DFT results

compound, space group, system, method, result
W2Ti2Si3Ge, #25, -, PBEsol, density of states within about 0.2 eV of the Fermi energy 0.407 states/eV per atom
TiTa2NbC4, #10, "biaxial ε∥ = +0.75%, (001) plane", PBE, calculated VBM–CBM gap 0.00 eV
InGa2Al3N6, P3m1, -, PBEsol, lattice parameter a 3.198 Å; lattice parameter c 15.65 Å; density 5.022 g/cm^3; ⟨dNN⟩ 1.925 Å
LaBiS3, #156, -, PET-OMat-S (machine-learned potential), bulk modulus K 51 GPa